Computed values

Q: What does DD-PBE0 on HSE06 geometries give for the tantalum interstitial in diamond cubic silicon (Fd-3m) (charge +2, spin 3/2, about Td symmetry, nucleus: Si with 4 Si at 2.34 to 2.44 Å and 1 Ta at 2.49 Å, 2.49 Å from the atom with the most spin, mean of 4 alike) (remark: sensitive to the k-mesh)?
A: The net spin on the atom (in its Voronoi cell) is 0.079 electrons.